Simulation summary

Compound & Space group & System & Theory & Remark & Result \\
\hline
reaction Si(CH3)2(N(C(CH3)(NCH(CH3)2))(CH(CH3)2))* → Si(CH3)(N(C(CH3)(NCH(CH3)2))(CH(CH3)2))* + CH3* on Cu(111) & - & - & r2SCAN+rVV10//rev-vdW-DF2 & the same calculation in rev-vdW-DF2 missed its lab check; a lower path, on which other bonds change too, may exist; the barrier may be too low, as DFT didn't follow the whole path & forward barrier Ea,fwd, referenced to the adsorbed reactant 1.46 eV \\
monoclinic HfO2 & P21/c & interstitial C, charge +4, C1 symmetry, local vibrational mode: the 3rd highest of 4 & RPBE at r2SCAN's lattice & its lab check passed, but had no case like this; the structure may be metastable in r2SCAN & harmonic frequency ω 954 1/cm \\
Al2La & Fd-3m, #227 & 0.2 at.% La-rich & r2SCAN + transition-state theory with r2SCAN vibrations & this method missed its lab check on diffusion in compounds; a lower path may exist & Ea of the net-transport (non-tracer) diffusivity of La at 300 °C 1.72 eV; base-10 logarithm of the net-transport diffusion coefficient of lanthanum, as distinct from its tracer value, in cm²/s at 100 °C -28.3; base-10 logarithm of the net-transport diffusion coefficient of lanthanum, as distinct from its tracer value, in cm²/s at 300 °C -20.2; base-10 logarithm of the net-transport diffusion coefficient of lanthanum, as distinct from its tracer value, in cm²/s at 400 °C -17.9; D0 of La for net transport (not tracer diffusion) 9e-06 cm²/s; ΔV* for La diffusion (net transport, not tracer) 0.58 atomic volumes \\
gaseous CH3NNH & - & 10 Pa in 100 Pa of N2 & unimolecular rate theory on CCSD(T)//PBE0-D3(BJ) & the same calculation in ωB97M-V missed its lab check on main-group rates & log10 of the upper limit to the total single-step unimolecular decomposition rate in s⁻¹ at 100 °C -15.4; log10 of the upper limit to the total single-step unimolecular decomposition rate in s⁻¹ at 200 °C -9.3; log10 of the upper limit to the total single-step unimolecular decomposition rate in s⁻¹ at 300 °C -5.5; log10 of the upper limit to the total single-step unimolecular decomposition rate in s⁻¹ at 400 °C -2.8; temperature for an upper-limit total one-step unimolecular decomposition rate of 0.01 s⁻¹ 440 °C \\
clean Si(001)-2×1, with its top layer of P & - & neutral Sn atom on Si's site, 2.36 nm² supercell & r2SCAN+rVV10 & includes a rearrangement of the surface; its k-points omit Γ, so the gap may be too wide & highest occupied level of the slab (with Sn in the third atomic layer (under a dimer row), relative to vacuum) -5.81 eV; lowest unoccupied level of the slab (with Sn in the third atomic layer (under a dimer row), relative to vacuum) -4.64 eV \\
BHBr/W(110) & - & - & rev-vdW-DF2 & this method missed its lab check & formation energy relative to BH3(g), HBr(g) and H2(g) -3.24 eV \\
Ru(0001) with a quarter monolayer of atomic oxygen adsorbed at hcp hollows in a (2×2) arrangement & - & Cl atom (in Cl3Hf; bonded to Hf) of the adsorbed product of the step HfCl4 → HfCl3* + Cl*, θ = 0.99 nm⁻² & r2SCAN+rVV10 & the product may have lower forms & chlorine–hafnium bond length 2.35 Å; vertical offset Δz from the highest non-H atom of the pre-adsorption surface 3.6 Å \\
hexafluoroacetylacetone (enol) adsorbed on Si0.5Ge0.5(100), with OH on each dimer's Si and H on its Ge, on alternate sides of the row & - & coverage 0.82 × 10¹⁴ cm⁻², molecular state & r2SCAN+rVV10 & one random arrangement of the alloy; at best metastable, as a reacted form is lower in r2SCAN+rVV10 & surface deformation energy 0.04 eV; adsorbate distortion energy 0.02 eV; interaction energy (E_int) of the distorted fragments, adsorbate and surface -0.69 eV; E_ads,nl (nonlocal dispersion part of the adsorption energy) -0.33 eV \\
InGaZnO4 & P2/m & Ga on Zn's site next to a vacancy of In, with its cations ordered, in its lowest form at each charge & HSEsol & not checked against measurements & lowest diagonal component of the elastic dipole tensor in its principal axes, for charge state -2 and a Fermi level at the valence band edge (positive if it swells the crystal) -3.5 eV; middle eigenvalue of the elastic dipole tensor, charge state -2, EF at the valence band maximum (positive for lattice expansion) -0.4 eV; maximum principal elastic dipole, charge -2, EF − E_VBM = 0 (positive for expansion) -0.1 eV \\
Sc-doped wurtzite AlN with Sc on 25% of cation sites & - & (0001) film, biaxial strain ε = -1%, one quasi-random cation arrangement in an Al36Sc12N48 cell & r2SCAN+rVV10 & - & mean Bader net atomic charge on aluminum 2.50 e; mean Bader net atomic charge on scandium 1.88 e; mean Bader net atomic charge on nitrogen -2.34 e \\
unimolecular decomposition of CHBrI2(g) to CHBrI(g) and I(g) & - & - & PBE0-D3(BJ)//ωB97X-D3(BJ) & not checked against measurements & bond dissociation energy (BDE) at 0 K 1.86 eV \\
silicon (Si) & - & As interstitial (As_{i}) & DD-RSH-CAM & a lower state may be missing; this method missed its lab check on levels & no-phonon line energy for electron trapping by the defect in charge state +1 0.55 eV; reorganisation energy λ for electron capture by a centre of charge +1 0.16 eV; mean phonon energy ħω for electron capture at q = +1 31 meV; lower bound on the Huang–Rhys factor S for electron capture in charge state +1 5.2; classical barrier for nonradiative electron capture in the +1 charge state 0.24 eV; Eem (radiative e⁻ capture, initial charge +1) 0.39 eV \\